DFT results

| crystal | space group | system | functional | calculated band gap [eV] |
|---|---|---|---|---|
| HfAlC2 | P4/mmm | (110) surface, 11.3 Å film | MGGAC | 0.00 |
| tetragonal Mn-Fe-Co compound Mn2FeCo | I-4m2 | - | PBEsol+DMFT | 0.00 |